First-principles data

Calculations on NbMn4Cd in F-43m with MS-B86bl (remark: doubtful) yield a formation energy of 0.16 eV/atom.
With GGA-PBEsol, we obtain for In2Al5P3As4 in R3m (uniaxial strain ∥ [0001]: -1.5%) (remark: without LO-TO splitting) a highest zone-center phonon of 453 cm-1.